First-principles data

According to r2SCAN meta-GGA, tetragonal YPaO$_4$ [P4/mmm] has a magnetic moment of 0.00 μB per atom.
According to r2SCAN meta-GGA, NbO2 [P21/c] has a magnetic moment of 0.00 μB per atom.
At the GGA-PBE level, Os3Sn3Si4 [Im-3m] shows a magnetic moment of 0.00 μB per atom.
At the GGA-PBE level, double perovskite Ca2FeOsO6 [P21/c] shows a magnetic moment of 0.20 μB per atom.
According to r2SCAN meta-GGA, KNaTe [P63/mmc] has a magnetic moment of 0.00 μB per atom.
According to r2SCAN+rVV10, ThOsI [P-3m1] (remark: the magnetic order is undecided) has a magnetic moment of 0.06 μB per atom.
According to r2SCAN+D4, monoclinic S$_3$O$_4$F$_6$ [C2] has a magnetic moment of 0.00 μB per atom.
According to r2SCAN+U, tetragonal Cs$_4$NiOF$_4$ [P4/nmm] has a magnetic moment of 0.00 μB per atom.